Formula & Symmetry & Case & Theory & Remark & Result \\
\hline
(11-20)-oriented TaSn2 surface & P6222, hexagonal & 6.2 Å thin film & GGA-PBEsol & - & surface energy 1.33 J/m² \\
Ta3B2 & P4/mbm, tetragonal & In_Ta (12-fold site), 1/18 substitution & HSE06 & - & density of states within about 0.4 eV of the Fermi level 0.230 states/eV per atom \\
ZrSeTe & - & neutral Zr vacancy in a sheet, 36-atom cell, from the pure elements & HSE06 & doubtful: it includes the strain energy of another functional's geometry & formation energy 4.98 eV \\
(010)-oriented Sc3Zn4Al2 surface & C2/m, monoclinic & 8.6 Å thin film & r²SCAN & - & mean distance to the nearest neighbour 2.639 Å; distance between the film's outermost nuclei 6.716 Å; shortest distance between two atoms 2.488 Å \\
Sr2Pd3Ge & R-3m, rhombohedral & Pd_Ge (q = 0), pure-element reservoirs, 24-atom supercell & HSE06 & doubtful: it includes the strain energy of another functional's geometry & formation energy -0.13 eV \\
Zn4P2BrCl & I-4 & - & PBE0-1/3 & - & volume 23.1 Å³ per atom \\
(100)-oriented LaNi2BiAs surface & P4/nmm, tetragonal & 6.6 Å thin film & HSE06 & doubtful: the cells may differ in a second way, such as a distortion that only some of them made, so their differences needn't come from the stated change & work function 3.90 eV \\
(110)-oriented Mg5ZnO6 surface & P-4m2, tetragonal & 4.0 Å thin film & LDA & - & electron affinity 3.29 eV \\
(10-10)-oriented K2MnGeF6 surface & R-3, rhombohedral & 3.5 Å thin film & HSE06 & - & ionization energy 6.01 eV \\
Mn4Pt2CuAg & C222, orthorhombic & - & vdW-DF & not the ground state & density of states within about 0.4 eV of the Fermi level 0.648 states/eV per atom; spin polarisation near the Fermi level -39.59 %; largest spin moment on one atom 3.790 μB \\
Ag2Au6Al & Immm, orthorhombic & - & r2SCAN+SOC & - & density of states within about 0.4 eV of the Fermi level 0.299 states/eV per atom \\
In2GaAlN2P2 & P1 & - & r²SCAN & - & density 4.925 g/cm³; mean distance to the nearest neighbour 2.121 Å; lattice constant a 7.060 Å; lattice constant b 7.099 Å; lattice constant c 7.283 Å; mean distance from In to its nearest neighbour 2.197 Å \\
Sr2Cu2Zn & C2/m & Li substituting for Cu, 1 in 14 & GGA-PBEsol & - & density of states within about 0.4 eV of the Fermi level 0.566 states/eV per atom \\
ZnIr2Sn2 & P-3m1, trigonal & C_i (q = 0), 30-atom simulation cell & r²SCAN & - & largest shift of a host atom 0.867 Å \\
ZrMn2B2 & I4/mmm, tetragonal & - & r²SCAN & - & volume 11.0 Å³ per atom \\
(11-20)-oriented ordered In0.5Ga0.5F3 surface & R-3, rhombohedral & 10.3 Å thin film & GAM & doubtful: it includes the strain energy of another functional's geometry & surface energy 0.70 J/m² \\
SrCaAuZn & Amm2 & - & MVS & - & theoretical band gap 0.00 eV \\
Zr3S2Te4 & R3, rhombohedral & - & SOGGA11 & - & density of states within about 0.4 eV of the Fermi level 0.245 states/eV per atom \\
(100)-oriented SrRh2Sn2 surface & I4/mmm, tetragonal & 4.4 Å thin film & rev-vdW-DF2 & - & work function 4.09 eV \\
BaIrNiZn & R3m & Au substituting for Zn, 1 in 8 & LDA & - & density of states within about 0.4 eV of the Fermi level 0.768 states/eV per atom \\
Mg2MoPd9 & P4/mmm & In substituting for Mg, 1 in 8 & r2SCAN+SOC & doubtful: it includes the strain energy of another functional's geometry & substitution energy -0.10 eV \\
CaCr2B6 & Immm & - & v2-sregTM & - & density of states within about 0.4 eV of the Fermi level 0.436 states/eV per atom \\
TlCoF6 & R-3, rhombohedral & - & r²SCAN & doubtful: the run may have ended in a false, metastable or unconverged electronic or spin state & density of states within about 0.4 eV of the Fermi level 0.337 states/eV per atom; spin polarisation near the Fermi level -99.85 % \\
W2PtPd3 & - & (110) film, ~9 Å thick, indexed on the ordered crystal's axes, outermost Pd replaced by Ni & HSE06 & - & density of states within about 0.2 eV of the Fermi level 0.427 states/eV per atom \\
(11-20)-oriented cesium strontium bromide surface & R3c, rhombohedral & 16.7 Å thin film & GGA-PBEsol & - & mean distance to the nearest neighbour 3.064 Å; distance between the film's outermost nuclei 15.11 Å; shortest distance between two atoms 2.882 Å \\
Sr3Sn2O7 & Cmcm, orthorhombic & - & HSE06 & doubtful: it includes the strain energy of another functional's geometry & formation energy -2.41 eV per atom \\
(010)-oriented InSb2Se surface & P-1, triclinic & 13.9 Å thin film & sX-LDA & - & theoretical smallest direct gap 1.037 eV \\
lanthanum vanadite & - & (100) film, thickness t ≈ 8 Å & HSEsol & not the ground state & largest spin moment on one atom 1.598 μB \\
In2Si2O7 & C2/m & - & rVV10 & - & theoretical widest gap near the Fermi level 2.866 eV; theoretical gap between filled and empty levels 2.866 eV \\
ZrCuSn & P-6m2, hexagonal & As_Sn, 1/12 substitution & r²SCAN & - & lattice constant a 4.376 Å; lattice constant c 6.758 Å; mean distance from the doped site to its 3 nearest neighbours 2.501 Å; change in volume per atom -0.666 % \\
Rb4PtAs2 & R-3m, rhombohedral & - & r2SCAN+SOC & doubtful: the gap is so narrow that the bands may be crossed or inverted & theoretical smallest direct gap 0.237 eV \\
YScInN3 & Pmmn, orthorhombic & Ge_In, 1/8 substitution & r²SCAN & - & substitution energy 1.87 eV \\